Calculated properties

BEEF-vdW run on FeB-type ZrGe, (110) face, slab thickness = 3.4 Å finished: WF = 3.9 eV
MS-B86bl run on Cu2MoCl6 in R-3, sheet, 2 layers finished: WF = 5.7 eV
r2SCAN run on orthorhombic CuTi₅ in Cmmm, (100) face, slab thickness = 6.0 Å finished: WF = 3.9 eV
PBEsol run on AuY₅Te₄, (001) thin film, approximately 9 Å thick, indexed in the ordered unit cell, with Gd on the outermost Y sites finished: WF = 3.2 eV
LDA run on Pd₂Pt₄Nb, (110) thin film, thickness t ≈ 11 Å (ordered-cell indices) finished: WF = 5.3 eV
LDA run on tetragonal Al₃Sc₂La in P4/mmm, (110) face, slab thickness = 4.9 Å finished: WF = 3.3 eV
r2SCAN run on monoclinic Ga₃InCu in P2₁/m, (100) face, slab thickness = 11.9 Å finished: WF = 4.3 eV
r2SCAN run on tetragonal MnPdCaGe₂ in I4̄m2, (100) face, slab thickness = 8.3 Å finished: WF = 4.0 eV
MS-PBEl run on rhombohedral W₆Ti in R3̄, (112̄0) face, slab thickness = 17.6 Å finished: WF = 4.4 eV
TASK run on trigonal CrMoC in P3m1, (112̄0) face, slab thickness = 5.9 Å (remark: doubtful) finished: WF = 3.7 eV
vdW-DF-C09 run on rhombohedral NiCo₃ in R3̄m, (112̄0) face, slab thickness = 6.1 Å finished: WF = 4.3 eV
HSE06 run on orthorhombic NiCoFe in Pnma, (001) face, slab thickness = 3.7 Å finished: WF = 3.7 eV
r2SCAN run on SrRhGa in P4/nmm, (100) surface, 4.4 Å film finished: WF = 3.1 eV
r2SCAN run on hexagonal Co₆TaGe₆ in P6/mmm, (101̄1) face, slab thickness = 11.2 Å finished: WF = 4.9 eV
PBEsol run on Sr4Mg3Zn2, (110) film, about 8 Å thick (on the ordered crystal's own axes), with In for the outermost Zn finished: WF = 2.9 eV
PBEsol run on tetragonal Al₂Hf₃ in P4₂/mnm, (100) face, slab thickness = 11.2 Å finished: WF = 3.8 eV
HSE12s run on rhombohedral PtRu in R3̄m, (101̄1) face, slab thickness = 4.7 Å finished: WF = 5.4 eV
HISS run on tetragonal CoNb₈ in I4/mmm, (100) face, slab thickness = 19.2 Å (remark: doubtful: the cells may be in different spin or electronic states, so their differences needn't come from the stated change) finished: WF = 3.6 eV
PBEsol run on rhombohedral CoTi₃S₆ in R3̄, (112̄0) face, slab thickness = 8.6 Å finished: WF = 5.4 eV
r²SCAN+D3(BJ)+SOC run on tetragonal AlAu₂La₂ in P4/mbm, (100) face, slab thickness = 11.8 Å finished: WF = 2.6 eV
r2SCAN run on monoclinic IrTi₄Zr in C2/m, (010) face, slab thickness = 6.7 Å finished: WF = 4.2 eV
mTASK run on Sc2SiS, (11-20) film, about 7 Å thick ({110} on the underlying cubic axes), with Y for the outermost Sc finished: WF = 3.0 eV
HISS run on monoclinic In₂Au₅ in C2/c, (001) face, slab thickness = 15.0 Å finished: WF = 4.5 eV
r²SCAN+D3(BJ)-ATM run on TiCu2 in P6/mmm, (10-10) surface, 7.3 Å film finished: WF = 4.8 eV